Formula & Symmetry & Theory & Electron effective mass m* [m₀] \\
\hline
Al$_{2}$Ca$_{3}$Ge$_{3}$O$_{12}$ garnet & - & r2SCAN & 0.39 \\
monoclinic Ru$_{2}$Na$_{2}$O$_{7}$ & C2/m, No. 12 & r2SCAN & 7.90 \\
triclinic C$_{16}$H$_{11}$ClO$_{2}$ & P-1, No. 2 & r2SCAN+rVV10 & 4.50 \\
trigonal SrBa$_{2}$S$_{3}$ & P-3m1, No. 164 & r2SCAN+rVV10 & 0.44 \\
orthorhombic AmMn$_{2}$LaO$_{6}$ & Pmc2$_{1}$, No. 26 & r2SCAN+U & 1.00 \\
monoclinic Cs$_{2}$SiOSe$_{2}$ & C2/m, No. 12 & r2SCAN+rVV10 & 0.37 \\
triclinic C$_{8}$H$_{11}$N$_{4}$NaO$_{8}$ & P-1, No. 2 & r2SCAN+rVV10 & 12.00 \\
CaPdF6 & P-31c & r2SCAN & 7.20 \\
trigonal CaMgS$_{2}$O$_{8}$ & P-3m1, No. 164 & r2SCAN & 0.76 \\
cubic LaBa$_{2}$SbO$_{6}$ & Pn-3, No. 201 & r2SCAN & 0.58 \\
Al2S3 & I41/amd & r2SCAN & 0.40 \\
FeAlH3 & Cmcm & r2SCAN+rVV10 & 0.81 \\
rhombohedral CuKF$_{6}$ & R-3m, No. 166 & r2SCAN & 3.70 \\
BiMnSe2Cl & C2/m & r2SCAN+rVV10 & 0.40 \\
orthorhombic Fe$_{6}$OF$_{11}$ & Amm2, No. 38 & r2SCAN+U & 17.00 \\
tetragonal Cs$_{7}$O$_{2}$Br$_{3}$ & I4/mmm, No. 139 & r2SCAN+rVV10 & 0.42 \\
monoclinic AlSCl & C2/m, No. 12 & r2SCAN+rVV10 & 0.53 \\
monoclinic C$_{3}$H$_{6}$NO$_{5}$PZn & P2$_{1}$/c, No. 14 & r2SCAN+rVV10 & 3.20 \\
orthorhombic AgNa$_{2}$KCl$_{4}$ & Cmcm, No. 63 & r2SCAN+rVV10 & 0.49 \\
monoclinic As$_{4}$Se$_{2}$S$_{3}$ & C2/c, No. 15 & r2SCAN+rVV10 & 0.65 \\
cubic AmFeBaNaO$_{6}$ & F-43m, No. 216 & r2SCAN+U & 6.90 \\
orthorhombic NbK$_{7}$As$_{4}$ & Pmn2$_{1}$, No. 31 & r2SCAN+rVV10 & 3.80 \\
ScB3O6 & C2 & r2SCAN & 2.80 \\
triclinic VYSeS$_{3}$ & P-1, No. 2 & r2SCAN+rVV10 & 2.40 \\
HgPuSnCl6 & P312 & r2SCAN+rVV10 & 3.00 \\
monoclinic RbFrAt$_{2}$O$_{6}$ & Pm, No. 6 & r2SCAN & 0.47 \\
trigonal ScSrLiF$_{6}$ & P-31c, No. 163 & r2SCAN & 44.00 \\
Gd2MgCoO6 & R-3 & r2SCAN+U & 15.00 \\
rhombohedral strontium cyanate & R3c, No. 161 & r2SCAN & 3.30 \\
monoclinic ZnN$_{3}$H$_{8}$Br & P2$_{1}$/c, No. 14 & r2SCAN+rVV10 & 0.41 \\
Rb2BeF4 & Pnma & r2SCAN & 0.51 \\
tetragonal RaNa$_{2}$P$_{2}$ & I4/mmm, No. 139 & r2SCAN+rVV10 & 0.50 \\